Calculated properties

| Crystal | Case | Theory | Remark | Result |
|---|---|---|---|---|
| amorphous In-Ga-Zn oxide (In:Ga:Zn = 5:1:6) | Zn atom (bonded to 4 O at 1.94 to 1.99 Å), defect-free, quenched sample 2 | r2SCAN | such values missed their lab check; a learned potential made the glass | ⁶⁷Zn quadrupole coupling constant (C_Q) 17.2 MHz; EFG tensor asymmetry 0.49 |
| a-InGaZnO<sub>4</sub> at a low density of 4.75 g/cm³ | Zn atom (bonded to 4 O; 3.72 Å from the defect) at interstitial H (charge -1; as H on metal; nearest metals In at 1.9 Å, In at 1.9 Å, Ga at 3.2 Å, Ga at 3.2 Å and Zn at 3.3 Å) | HSE06 on r2SCAN geometries | such values missed their lab check; a learned potential made the glass; usually not the lowest form at this charge; includes a lasting rearrangement of the glass | ⁶⁷Zn quadrupole coupling constant (C_Q) -28.0 MHz |
| a-InZnO (In:Zn = 1:2) | Zn atom (bonded to 4 O; 3.79 Å from the defect) at interstitial H (charge -1; as H on metal; nearest metals Zn at 1.7 Å, Zn at 1.7 Å, Zn at 1.8 Å, Zn at 2.8 Å and In at 3.2 Å) | LAK on r2SCAN geometries | such values missed their lab check; a learned potential made the glass; it may ionize in a larger cell; usually not the lowest form at this charge; the sign means little, as η is near 1 | ⁶⁷Zn quadrupole coupling constant (C_Q) 19.8 MHz |
| a-In–Ga–Zn–O with cation ratio In:Ga:Zn = 5:1:3 | Zn atom (bonded to 4 O at 1.92 to 1.99 Å), defect-free quenched configuration #4 | HSE06 on r2SCAN geometries | such values missed their lab check; a learned potential made the glass | ⁶⁷Zn quadrupole coupling constant (C_Q) 17.0 MHz |
| amorphous In-Ga-Zn oxide (In:Ga:Zn = 3:1:2) | Zn atom (bonded to 4 O; 3.30 Å from the defect) at interstitial H (charge -1; as H on metal; nearest metals Ga at 1.6 Å, Zn at 2.1 Å, In at 3.1 Å, Zn at 3.2 Å and In at 3.3 Å) | LAK on r2SCAN geometries | such values missed their lab check; a learned potential made the glass; usually not the lowest form at this charge; includes a lasting rearrangement of the glass | ⁶⁷Zn quadrupole coupling constant (C_Q) -7.5 MHz |
| a-InZnO (In:Zn = 1:3) | Zn atom (bonded to 4 O and 1 H; to 4 O without the defect; 1.72 Å from the defect) at interstitial H (charge -1; as H on metal; nearest metals Zn at 1.7 Å, Zn at 1.7 Å, In at 2.6 Å, Zn at 2.8 Å and Zn at 3.0 Å) | LAK on r2SCAN geometries | such values missed their lab check; a learned potential made the glass; usually not the lowest form at this charge; includes a lasting rearrangement of the glass | ⁶⁷Zn quadrupole coupling constant (C_Q) -10.4 MHz |
| a-In–Ga–Zn–O with cation ratio In:Ga:Zn = 1:3:2 | Zn atom (bonded to 5 O; 3.94 Å from the defect) at interstitial H (charge +1; as a hydroxyl; nearest metals Ga at 2.5 Å, Ga at 2.6 Å, In at 2.9 Å, In at 3.3 Å and Zn at 3.5 Å) | LAK on r2SCAN geometries | such values missed their lab check; a learned potential made the glass | ⁶⁷Zn quadrupole coupling constant (C_Q) 15.5 MHz |
| a-In–Ga–Zn–O with cation ratio In:Ga:Zn = 2:1:1 | Zn atom (bonded to 4 O; 2.71 Å from the defect) at interstitial H (charge -1; as a hydroxyl; nearest metals In at 2.6 Å, Zn at 2.6 Å, In at 2.6 Å, In at 2.6 Å and Zn at 2.7 Å) | r2SCAN | such values missed their lab check; a learned potential made the glass; it may ionize in a larger cell; metals trap two of the electrons, and in HSE06 such forms are almost never as stable as charge +1 | ⁶⁷Zn quadrupole coupling constant (C_Q) 17.8 MHz; EFG tensor asymmetry 0.71 |